Calculated properties

Q: What does GGA-PBEsol give for Ag substituting for Cd (site 3 of 6) in Cd6S2Se3Te [P3m1] (1 in 24)?
A: The lattice constant a is 4.263 Å, the lattice constant c is 21.11 Å, the mean distance from the doped site to its 4 nearest neighbours is 2.580 Å and the change in volume per atom is -0.678 %.